Simulation summary

Q: What does r²SCAN give for an O vacancy decorated with 2 H atoms in the interfacial region of orthorhombic Hf0.5Zr0.5O2(100) on amorphous Al2O3 (d_int = 0.7 Å (in a-Al2O3, from interface #1)) (remark: one site in one model; a lower structure may be missing; the passivant doesn't stay bonded at the defect; not checked against measurements)?
A: The binding energy (positive if bound) relative to 2 separate atoms of interstitial H 5.4 Å into the amorphous Al2O3 (Fermi level at the VBM of orthorhombic Hf0.5Zr0.5O2) is -1.22 eV.

Q: What does r2SCAN+rVV10 on rescaled r2SCAN geometries give for B at a vacancy trap on the N sublattice of WN (space group No. 221) (B coordination: 6 W, incl. E_f(V_N) vs. elemental N, B source: B2H6, H2 released) (remark: not checked against measurements; a site further from the vacancy may bind it more)?
A: The solution energy (without zero-point energy) is 3.05 eV and the solution energy (with zero-point energy from r2SCAN) is 2.75 eV.

Q: What does r2SCAN on r2SCAN+rVV10 geometries give for a C atom (bonded to 3 H and Si; one of 2 alike) of intact adsorbed SiMe2(OMe)2 on bare Cu(111) slab (θ = 1.14 nm⁻²)?
A: The Bader charge of C (ground state) is -0.77 e and the range of the initial-state C 1s shifts over the like atoms (highest less lowest) is 0.24 eV.

Task: estimate the HISS result for the complex formed by a P atom occupying a N lattice site and a vacancy on the N sublattice (PN–VN) in wurtzite GaN (total spin moment of 0 μB in the +1 charge state and 1 μB in the 0 charge state, with a metastable structure in the +1 charge state) (remark: such values missed their lab check).
Answer: relaxation energy (charge +1, from the geometry of charge 0) 0.86 eV, Huang Rhys factor (charge +1, from the geometry of charge 0) 30, effective phonon energy (charge +1, along the +1/0 configuration coordinate) 25 meV, relaxation energy (charge 0, from the geometry of charge +1) 0.83 eV, Huang Rhys factor (charge 0, from the geometry of charge +1) 28 and effective phonon energy (charge 0, along the +1/0 configuration coordinate) 26 meV

Q: What does harmonic transition-state theory on r2SCAN+rVV10//rev-vdW-DF2 give for the reaction SiH3N(CH3)2* → N(CH3)2* + SiH3* on Si-terminated MnP-type RhSi(011) (axes b < a < c) precovered with 7.6 Cl per nm² (surface cell area 1.58 nm²) (remark: the same calculation in rev-vdW-DF2 missed its lab check on clean surfaces' barriers; any barrier to entering the layer is left out; may be too fast, as any rise to the separated fragments isn't counted)?
A: The log10 of the reaction probability per collision from the gas (300 °C, if the layer doesn't block it) is -1.3.

Task: estimate the RPBE result for diffusion of the interstitial H along the coincidence interface of Si-terminated NiSi2(111) with Ta-terminated WC-type TaN(0001) (matched at 7:12 surface cells, rotated by 10.9°, TaN strained by -1% and -1%) (remark: the same calculation in r2SCAN missed its lab check; an idealized interface).
Answer: migration barrier (along [-101]) 1.09 eV, migration barrier (along [1-21]) 1.09 eV, migration barrier in the easiest direction minus the bulk's 0.91 eV and migration barrier in the easiest direction minus the bulk's, plus the segregation energy -0.83 eV

Q: What does BEEF-vdW on rev-vdW-DF2 geometries give for an ordered monolayer of C6H6O (R-OH → RO* + ½ H2, R = phenyl) on adsorbate-free Ag(111) surface (remark: not checked against measurements; a small difference, which magnifies errors)?
A: The reaction energy per added molecule (on going from 3.47 to 3.97 per nm², negative if favourable) is -0.9 eV and the reaction energy per added molecule (on going from 3.97 to 4.63 per nm², negative if favourable) is -0.4 eV.

Q: What does r2SCAN+rVV10 give for a shorted capacitor of wurtzite Al0.67Sc0.33N (0001) between Mo(110) electrodes (8 cation planes thick, ordered alloy with zigzag chains of the rarer cation, bcc Mo strained to fit the film, single domain, with 1/3 F added for each outermost cation at its top interface, polarized toward the top interface) (remark: not checked against measurements)?
A: The out-of-plane polarization in the film's middle as a share of the bulk's is 102 %.